MS-PBEl run on zinc-blende ZnS (space group F-43m), -2% biaxial strain in the (110) plane finished: energy relative to the unstrained structure = 7.193 meV per atom, mean in-plane stress σ∥ (positive = tensile) = -2.699 GPa
LDA run on Ba2Nb2O7 (space group C2/m), +3% uniaxial strain along [010] finished: energy relative to the unstrained structure = 0.632 meV per atom, uniaxial normal stress (compression negative) = 0.331 GPa
r²SCAN run on In5P3AsSb (space group Cm, no. 8), +1.5% biaxial strain in the (001) plane finished: energy relative to the unstrained structure = 3.810 meV per atom, mean in-plane stress σ∥ (positive = tensile) = 1.435 GPa
LDA run on Ba3SrNb2O9 (space group P-3m1, no. 164), +1.2% biaxial strain in the (0001) plane finished: energy relative to the unstrained structure = 2.415 meV per atom, mean in-plane stress σ∥ (positive = tensile) = 2.123 GPa
GGA-PBEsol run on PbBiO2F (space group P21/m, no. 11), +0.75% uniaxial strain along [001] finished: energy relative to the unstrained structure = 0.117 meV per atom, uniaxial normal stress (compression negative) = 0.268 GPa
PET-OMAD-S (machine-learned potential) run on V (space group Im-3m), -0.75% uniaxial strain along [111] finished: energy relative to the unstrained structure = -0.032 meV per atom, uniaxial normal stress (compression negative) = 0.094 GPa
PET-MAD-S 1.6 (machine-learned potential) run on Pt3Ag2Cu (space group P-3m1), -1% uniaxial strain along [11-20] finished: energy relative to the unstrained structure = 1.095 meV per atom, uniaxial normal stress (compression negative) = -2.381 GPa
optB88-vdW run on Mg5Se2Te3 (space group I-4m2), +1.6% uniaxial strain along [001], other dimensions held finished: energy relative to the unstrained structure = 1.110 meV per atom, uniaxial normal stress (compression negative) = 0.756 GPa
r²SCAN run on MgCd4O5 (space group I4/m, no. 87), +2% biaxial strain in the (100) plane finished: energy relative to the unstrained structure = 6.434 meV per atom, mean in-plane stress σ∥ (positive = tensile) = 3.996 GPa
GGA-PBEsol run on Si (space group C2/m, no. 12), +2% uniaxial strain along [100], other dimensions held finished: energy relative to the unstrained structure = 3.507 meV per atom, uniaxial normal stress (compression negative) = 2.749 GPa
WC run on Na3AuO (space group Pm-3m, no. 221), +1% biaxial strain in the (001) plane finished: energy relative to the unstrained structure = 1.041 meV per atom, mean in-plane stress σ∥ (positive = tensile) = 0.885 GPa
vdW-DF-cx run on Mg3ZnO4 (space group P4/nmm), -2.25% biaxial strain in the (001) plane, other dimensions held finished: energy relative to the unstrained structure = 12.24 meV per atom, mean in-plane stress σ∥ (positive = tensile) = -9.687 GPa
r²SCAN run on MgGaAlSeSTe2 (space group P1, no. 1), +0.5% biaxial strain in the (010) plane finished: energy relative to the unstrained structure = 0.294 meV per atom, mean in-plane stress σ∥ (positive = tensile) = 0.332 GPa
GGA-PBEsol run on RbTaSCl4 (space group C2, no. 5), -2% biaxial strain in the (010) plane finished: energy relative to the unstrained structure = 1.351 meV per atom, mean in-plane stress σ∥ (positive = tensile) = -0.416 GPa
LDA run on Mg2Cd3S5 (space group Imm2, no. 44), -1% biaxial strain in the (100) plane finished: energy relative to the unstrained structure = 1.263 meV per atom, mean in-plane stress σ∥ (positive = tensile) = -0.870 GPa
GGA-PBEsol run on Cd4ZnSTe4 (space group R3m, no. 160), -1.5% biaxial strain in the (11-20) plane finished: energy relative to the unstrained structure = 3.249 meV per atom, mean in-plane stress σ∥ (positive = tensile) = -1.122 GPa
PET-OMAD-S (machine-learned potential) run on WGe2 (space group I4/mmm, no. 139), +0.75% uniaxial strain along [100] finished: energy relative to the unstrained structure = 0.777 meV per atom, uniaxial normal stress (compression negative) = 2.164 GPa
r²SCAN+rVV10 run on Cu2CdSiSSe3 (space group Cm, no. 8), +0.8% uniaxial strain along [100] finished: energy relative to the unstrained structure = 0.316 meV per atom, uniaxial normal stress (compression negative) = 0.596 GPa
r²SCAN run on InGaAlN3 (space group P3m1, no. 156), +2% uniaxial strain along [0001] finished: energy relative to the unstrained structure = 5.128 meV per atom, uniaxial normal stress (compression negative) = 6.814 GPa
LDA run on Na2PbI4 (space group Cmmm, no. 65), +2.4% biaxial strain in the (001) plane, other dimensions held finished: energy relative to the unstrained structure = 4.004 meV per atom, mean in-plane stress σ∥ (positive = tensile) = 0.715 GPa
r²SCAN run on zinc-blende ZnSe, -1.5% uniaxial strain along [111] finished: energy relative to the unstrained structure = 1.734 meV per atom, uniaxial normal stress (compression negative) = -1.569 GPa
rev-vdW-DF2 run on Janus SnSSe, +3% uniaxial strain along [11-20], other dimensions held finished: energy relative to the unstrained structure = 6.973 meV per atom, uniaxial normal stress (compression negative) = 2.896 GPa
PET-OMAD-S (machine-learned potential) run on ScInZnSe3 (space group Cmcm, no. 63), +2% biaxial strain in the (010) plane finished: energy relative to the unstrained structure = 4.712 meV per atom, mean in-plane stress σ∥ (positive = tensile) = 1.580 GPa
PET-OMat-S+D3(BJ) (machine-learned potential) run on rock-salt ZnO (space group Fm-3m, no. 225), +0.75% uniaxial strain along [001] finished: energy relative to the unstrained structure = 0.186 meV per atom, uniaxial normal stress (compression negative) = 0.846 GPa
optB88-vdW run on CaMg5As4 (space group P-3m1, no. 164), -3% biaxial strain in the (10-10) plane finished: energy relative to the unstrained structure = 12.77 meV per atom, mean in-plane stress σ∥ (positive = tensile) = -3.216 GPa
rev-vdW-DF2 run on SnS (space group Cmc21, no. 36), -1.5% biaxial strain in the (001) plane finished: energy relative to the unstrained structure = 2.154 meV per atom, mean in-plane stress σ∥ (positive = tensile) = -0.913 GPa
r²SCAN run on MnP-type NiSi, +2% biaxial strain in the (100) plane, other dimensions held finished: energy relative to the unstrained structure = 11.55 meV per atom, mean in-plane stress σ∥ (positive = tensile) = 7.274 GPa
r²SCAN+rVV10 run on B1 InN, +0.5% uniaxial strain along [111] finished: energy relative to the unstrained structure = 0.277 meV per atom, uniaxial normal stress (compression negative) = 1.618 GPa
r²SCAN run on LiSnBr3 (space group P21/m, no. 11), +1.12% shear strain between [100] and [010] finished: energy relative to the unstrained structure = 0.012 meV per atom, τ = 0.012 GPa
SCAN+rVV10 run on AcHgO6I (space group P312, no. 149), +1.5% biaxial strain in the (0001) plane finished: energy relative to the unstrained structure = 4.541 meV per atom, mean in-plane stress σ∥ (positive = tensile) = 3.179 GPa
PET-MAD-S 1.6 (machine-learned potential) run on zinc-blende SiGe (space group F-43m), +2.4% shear strain between [001] and [110] finished: energy relative to the unstrained structure = 2.206 meV per atom, τ = 1.385 GPa
rev-vdW-DF2 run on Cd5HgSe4Te2 (space group P3m1), +1.5% uniaxial strain along [11-20] finished: energy relative to the unstrained structure = 0.597 meV per atom, uniaxial normal stress (compression negative) = 0.440 GPa